First-principles data

compound; space group; system; functional; remark; computed bandgap energy [eV]
MnInO₃; P6₃/mmc; -0.8% biaxial strain in the (0001) plane; PBEsol; not the ground state; 0.00
Li6PBi; P-6m2; -; PBE0; -; 1.32
spinel Co₃O₄; -; -; PBE; doubtful; 0.00
NiPd; Pmmn; no spin; LDA; -; 0.00
Sc2InGaO6; R3; +1.5% shear strain between [0001] and [11-20]; PBEsol; -; 3.75
TiZrPb₂O₆; P4/mmm; -; PBEsol; -; 1.61
AlScN₂; P4/mmm; -2% biaxial strain in the (110) plane; GW (G0W0@PBE); -; 1.60
CrWO₆; Amm2; -; vdW-DF-cx; -; 0.98